{"compound": "Sn2CGe", "space_group": "R3m", "method": "DFT (PBEsol)", "lowest optical phonon at the zone centre (negative if imaginary) [cm⁻¹]": 52.93}
{"compound": "TiIrO4", "space_group": "Cmmm", "method": "DFT (PBE)", "lowest optical phonon at the zone centre (negative if imaginary) [cm⁻¹]": -115.4}
{"compound": "hexagonal MoW2N3", "space_group": "P-6m2", "method": "DFT (PBEsol)", "lowest optical phonon at the zone centre (negative if imaginary) [cm⁻¹]": 84.59}
{"compound": "TaNb2C3", "space_group": "Immm", "method": "MACE-MPA-0 (machine-learned potential)", "lowest optical phonon at the zone centre (negative if imaginary) [cm⁻¹]": 117.5}
{"compound": "monoclinic Al2AsSb", "space_group": "Cm", "method": "PET-OMat-S (machine-learned potential)", "lowest optical phonon at the zone centre (negative if imaginary) [cm⁻¹]": 51.29}
{"compound": "rhombohedral In2CS", "space_group": "R3m", "method": "DFT (r2SCAN)", "lowest optical phonon at the zone centre (negative if imaginary) [cm⁻¹]": 68.57}
{"compound": "rhombohedral C", "space_group": "R-3m", "method": "DFT (LDA)", "lowest optical phonon at the zone centre (negative if imaginary) [cm⁻¹]": 33.72}
{"compound": "rhombohedral AlIn4P4As", "space_group": "R3m", "method": "DFT (PBEsol)", "lowest optical phonon at the zone centre (negative if imaginary) [cm⁻¹]": 35.38}
{"compound": "monoclinic Al5Ag", "space_group": "C2/m", "method": "MACE-MPA-0 (machine-learned potential)", "lowest optical phonon at the zone centre (negative if imaginary) [cm⁻¹]": 68.77}
{"compound": "monoclinic MoW2S5Se", "space_group": "Cm", "method": "PET-OMat-S+D3(BJ) (machine-learned potential)", "lowest optical phonon at the zone centre (negative if imaginary) [cm⁻¹]": 104.5}
{"compound": "monoclinic Mo2WTa2", "space_group": "C2/m", "method": "EAM (force field)", "lowest optical phonon at the zone centre (negative if imaginary) [cm⁻¹]": 90.58}
{"compound": "orthorhombic SnCuNi2", "space_group": "Ama2", "method": "PET-OMat-S (machine-learned potential)", "lowest optical phonon at the zone centre (negative if imaginary) [cm⁻¹]": 79.94}
{"compound": "rhombohedral AlGa4Sb5", "space_group": "R3m", "method": "SevenNet-l3i5+D3(BJ) (machine-learned potential)", "lowest optical phonon at the zone centre (negative if imaginary) [cm⁻¹]": 26.38}
{"compound": "monoclinic GaInSeTe", "space_group": "C2", "method": "DFT (PBE)", "lowest optical phonon at the zone centre (negative if imaginary) [cm⁻¹]": -37.45}
{"compound": "orthorhombic Al6Co", "space_group": "Immm", "method": "MEAM (force field)", "lowest optical phonon at the zone centre (negative if imaginary) [cm⁻¹]": 102.6}
{"compound": "BiSbTe3", "space_group": "P2/m", "method": "PET-MAD-S 1.6+D3(BJ) (machine-learned potential)", "lowest optical phonon at the zone centre (negative if imaginary) [cm⁻¹]": 39.15}
{"compound": "monoclinic SnGeSb2Te5", "space_group": "Cm", "method": "DFT (PBE)", "lowest optical phonon at the zone centre (negative if imaginary) [cm⁻¹]": -62.64}
{"compound": "W6Mo", "space_group": "R-3", "method": "MACE-MPA-0 (machine-learned potential)", "lowest optical phonon at the zone centre (negative if imaginary) [cm⁻¹]": 134.2}
{"compound": "tetragonal AgCo2", "space_group": "I4/mmm", "method": "DFT (PBEsol)", "lowest optical phonon at the zone centre (negative if imaginary) [cm⁻¹]": 124.7}
{"compound": "Pd2GeSi", "space_group": "Pmc21", "method": "DFT (PBE)", "lowest optical phonon at the zone centre (negative if imaginary) [cm⁻¹]": 84.74}
{"compound": "monoclinic VScB2", "space_group": "P2_1/m", "method": "PET-OMat-S (machine-learned potential)", "lowest optical phonon at the zone centre (negative if imaginary) [cm⁻¹]": 185.2}
{"compound": "NiCuAl", "space_group": "Cm", "method": "PET-OMat-S (machine-learned potential)", "lowest optical phonon at the zone centre (negative if imaginary) [cm⁻¹]": 106.8}
{"compound": "rhombohedral Ni2Fe3", "space_group": "R-3m", "method": "MACE-MPA-0 (machine-learned potential)", "lowest optical phonon at the zone centre (negative if imaginary) [cm⁻¹]": 159.7}
{"compound": "PdAuSn8", "space_group": "C222", "method": "MACE-MPA-0 (machine-learned potential)", "lowest optical phonon at the zone centre (negative if imaginary) [cm⁻¹]": 27.56}
{"compound": "trigonal PtPdTe2", "space_group": "P-3m1", "method": "PET-OMAD-S (machine-learned potential)", "lowest optical phonon at the zone centre (negative if imaginary) [cm⁻¹]": 65.12}
{"compound": "Pt2InAs", "space_group": "Pmn21", "method": "MACE-MPA-0 (machine-learned potential)", "lowest optical phonon at the zone centre (negative if imaginary) [cm⁻¹]": 47.57}
{"compound": "orthorhombic AlGa4PAs4", "space_group": "Imm2", "method": "DFT (PBEsol)", "lowest optical phonon at the zone centre (negative if imaginary) [cm⁻¹]": 63.01}
{"compound": "orthorhombic Ta3Ge4Si2", "space_group": "C222", "method": "PET-OMAD-S (machine-learned potential)", "lowest optical phonon at the zone centre (negative if imaginary) [cm⁻¹]": 102.2}
{"compound": "HfSnS2Se2", "space_group": "P2/m", "method": "PBE+D3(BJ)", "lowest optical phonon at the zone centre (negative if imaginary) [cm⁻¹]": 40.31}
{"compound": "BaMg2Tl", "space_group": "Fm-3m", "method": "DFT (PBEsol)", "lowest optical phonon at the zone centre (negative if imaginary) [cm⁻¹]": 70.28}
{"compound": "tetragonal Ni4Mn", "space_group": "I4/mmm", "method": "PET-OMat-S (machine-learned potential)", "lowest optical phonon at the zone centre (negative if imaginary) [cm⁻¹]": 127.7}
{"compound": "tetragonal WGeSi", "space_group": "I4mm", "method": "PET-OMAD-S (machine-learned potential)", "lowest optical phonon at the zone centre (negative if imaginary) [cm⁻¹]": 183.7}